CSi (P6$_3$mc), substitutional Ta on the Si site at the Si-core 90° Shockley partial in the basal plane, 4H polytype, Burgers vector 1/3⟨1-100⟩, line along ⟨11-20⟩, glide plane (0001), core structure: glide set, with the single-period reconstruction, one defect per 12.3 Å of line | HSE06 on r2SCAN geometries (remark: the same calculation in r2SCAN missed its lab check in Si) | E$_b$ to the dislocation (E$_b$ > 0 attractive), E$_F$ − E$_{VBM}$ = 0.76 eV 0.82 eV | E$_b$ to the dislocation (E$_b$ > 0 attractive), E$_F$ − E$_{VBM}$ = 2.61 eV 1.65 eV
GaN (P6$_3$mc), Be substituting for Ga at an a-type threading edge dislocation (TED), Burgers vector 1/3⟨11-20⟩, line along [0001], glide plane (1-100), core structure: 5/7 ring, one defect per 10.4 Å of line | HSE06 on r2SCAN geometries (remark: the same calculation in r2SCAN missed its lab check in Si) | E$_b$ to the dislocation, attraction positive, E$_F$ − E$_{VBM}$ = 51% of E$_g$, q = +1 at the core and -1 in the bulk 2.07 eV | dislocation binding energy of the defect with charge -1, positive if attractive 1.08 eV
Si (Fd-3m), interstitial Au at the 90° Shockley partial, Burgers vector 1/6⟨112⟩, line along ⟨110⟩, glide plane (111), core structure: glide set, with the double-period reconstruction, one defect per 15.4 Å of line | HSE06 on r2SCAN geometries (remark: the same calculation in r2SCAN missed its lab check) | E$_b$ to the dislocation (E$_b$ > 0 attractive), E$_F$ − E$_{VBM}$ = 0.09 eV 1.45 eV | E$_b$ to the dislocation (E$_b$ > 0 attractive), E$_F$ − E$_{VBM}$ = 0.97 eV 1.70 eV
InP (F$\bar{4}$3m), nickel on the indium sublattice at the P-core 90° Shockley partial dislocation, Burgers vector 1/6⟨112⟩, line along ⟨110⟩, glide plane (111), core structure: glide set, with the double-period reconstruction, one defect per 16.7 Å of line | DFT (r2SCAN) (remark: this method missed its lab check in Si; includes the potential of a charged line, which depends on the cell) | E$_b$ to the dislocation (E$_b$ > 0 attractive), E$_F$ − E$_{VBM}$ = 0.49 eV 0.73 eV | E$_b$ to the dislocation (E$_b$ > 0 attractive), E$_F$ − E$_{VBM}$ = 1.03 eV 0.94 eV
Ge (Fd$\bar{3}$m), substitutional Ag on the Ge site at the 90° Shockley partial dislocation, Burgers vector 1/6⟨112⟩, line along ⟨110⟩, glide plane (111), core structure: glide set, with the single-period reconstruction, one defect per 16.1 Å of line | HSE06 on r2SCAN geometries (remark: the same calculation in r2SCAN missed its lab check in Si; an electronic state is unsure) | dislocation binding energy of the defect with charge -1, positive if attractive 1.53 eV | dislocation binding energy of the defect with charge 0, positive if attractive 1.56 eV
AsGa (F$\bar{4}$3m), O substituting for As at the Ga core of the Lomer edge dislocation, Burgers vector 1/2⟨110⟩, line along ⟨110⟩, glide plane (001), core structure: 5/7 ring, one defect per 16.0 Å of line | dielectric-dependent r2SCAN hybrid on r2SCAN geometries (remark: the same calculation in r2SCAN missed its lab check in Si; includes the potential of a charged line, which depends on the cell; the crystal between the cell's cores is strongly sheared) | dislocation binding energy of the defect with charge +1, positive if attractive 1.90 eV
C (Fd-3m), Si on C's site at the 90° Shockley partial, Burgers vector 1/6⟨112⟩, line along ⟨110⟩, glide plane (111), core structure: glide set, with the double-period reconstruction, one defect per 10.1 Å of line | HSE06 on r2SCAN geometries (remark: the same calculation in r2SCAN missed its lab check in Si) | E$_b$ to the dislocation (E$_b$ > 0 attractive), E$_F$ − E$_{VBM}$ = 0.01 eV 2.66 eV | E$_b$ to the dislocation (E$_b$ > 0 attractive), E$_F$ − E$_{VBM}$ = 4.81 eV 3.79 eV